First-principles data

compound  space group  case  theory  remark  result
fcc Sn  -  ε_[111] = -2.4%, uniaxial  r2SCAN  -  density of states within about 0.2 eV of the Fermi level 0.495 states/eV per atom; mean Fermi velocity 15.97 10⁵ m/s
InBSb2  P-4m2  -  PBEsol+SOC  doubtful  density of states within about 0.2 eV of the Fermi level 0.124 states/eV per atom